Formula & Symmetry & Case & Theory & Strain-induced change in total energy [meV/atom] & Uniaxial tensile stress (negative in compression) [GPa] \\
\hline
Cu1 Eu1 F1 S1 & P4/nmm & +2% uniaxial strain parallel to [001] & PET-OMat-S (machine-learned potential) & 1.412 & 1.395 \\